HSE06@PBE predicts that InAlN2 (P3m1) (+1.5% uniaxial strain parallel to [0001]) has a calculated bandgap energy of 1.9 eV. Experimentally, Al0.5In0.5N (alloy, wurtzite, P63mc) has an optical gap of 2.56 eV (film, sputtered on sapphire, degenerate n-type 10^20-10^21 cm-3, Burstein-Moss shifted).